Calculated properties

monoclinic GeSn2SiO8 [C2/m, #12]; PBE; mean distance from the Ge site to its 6 nearest neighbours 1.947 Å
GePtS2Se2 [P2/m]; rVV10; mean distance from the Ge site to its 6 nearest neighbours 2.536 Å